the aqueous oxidation of the Si-Si bond of SiH(OSiH3)(SiH3)-SiH3 (a cluster model of silicon's native oxide) by H2O2, 3 further explicit waters, etchant at 1 mol/L, multistep oxidation
functional: ωB97M-V/SMD//B3LYP-D4
remark: this method missed its lab check
gas-phase electronic contribution to ΔG‡ at 25 °C: 26.5 kJ/mol
solvation contribution to the Gibbs free energy of activation (implicit solvent, 25 °C): 11.6 kJ/mol
zero-point component ΔE_ZPE of the Gibbs activation energy at 25 °C: -3.5 kJ/mol
thermal enthalpy component of the free energy barrier at 25 °C: -4.7 kJ/mol
−TΔS‡ at 25 °C: 63.7 kJ/mol

the second intermediate in the aqueous cleavage of the Sb-O bond of Sb(OH)2-OSb(OH)2 (a cluster model of the native oxide of a III-V compound of Sb) by HCl, 3 further explicit waters, etchant at 1 mol/L, its parts already together, associative path; at this point: adduct
functional: ωB97M-V/SMD//B3LYP-D4
Wiberg index of the scissile Sb–O bond to the leaving group: 0.31
intrinsic atomic orbital (IAO) charge on the Sb center: 1.52 e
IAO charge on the leaving O: -0.86 e
Sb–Cl Wiberg index for the newly created bond: 0.54

clean Ru(0001), reaction Ru(tmm)(CO)3 → Ru(tmm)(CO)2* + CO* (Ru(tmm)(CO)3 = tricarbonyl(trimethylenemethane)ruthenium) at a full inhibitor layer of ethanol (bound by EtOH → C2H5O* + ½ H2; 5.7 per nm²), 1.57 nm² cell, gas at 10 Pa
functional: transition-state theory on rev-vdW-DF2//r²SCAN+rVV10
remark: not checked against measurements; from a constrained structure, not a true saddle; the inhibitors move aside, over an unknown barrier; the top may be a constrained point on the way into the layer; with estimated vibrations
log10 k_fwd (k_fwd in s⁻¹, adsorbed reactant) at 250 °C: -8.9

clean GaN(0001)-2×2 with Ga adatoms, neutral B atom on Ga's site, 1.05 nm² cell
functional: r²SCAN+rVV10
mean length of the B atom's bonds to the host (in an adatom's place): 2.03 Å
mean length of the B atom's bonds to the host (in the top atomic layer (a site that bears an adatom)): 1.53 Å
mean length of the B atom's bonds to the host (in the top atomic layer (a threefold site)): 1.53 Å
average boron–host bond length (boron in the third atomic layer): 1.65 Å
mean length of the B atom's bonds to the host (in the fifth atomic layer): 1.66 Å